When CH3CH2OH(a) → CH3CHOH(a) + H(a) on the Mo(110) surface with a preadsorbed fluorine density of 10.7 atoms/nm² (A = 1.12 nm²) is calculated with optB88-vdW//rev-vdW-DF2 (remark: the same calculation in rev-vdW-DF2 missed its lab check on clean surfaces' barriers; the layer has a lower arrangement that the search missed; the barrier may be too high, as the path starts above the reactants' lowest state; the layer rearranges into a higher form than its reference, and a lower one may exist; any barrier to entering the layer is left out), the energy of the activated complex relative to the reactant in the gas phase is -0.01 eV.
When the reaction Ru(cymene)(chd)* → Ru(cyclo[CH2CHCHCHCHCH])(cymene)* + H* on Ru(0001) precovered with 3.8 NH per nm² (1.59 nm² cell, chd: 1,3-cyclohexadiene, cymene: p-cymene) is calculated with RPBE//rev-vdW-DF2 (remark: any barrier to entering the layer is left out), the energy of the activated complex relative to the reactant in the gas phase is 2.17 eV.
We ran RPBE//rev-vdW-DF2 on the reaction SiHCl3* → SiHCl2* + Cl* on Rh(211) (remark: it probably has a faster way to split; the saddle is mainly another motion than the bond's breaking; further bonds break past the saddle) and found that its energy of the activated complex relative to the reactant in the gas phase is 0.40 eV.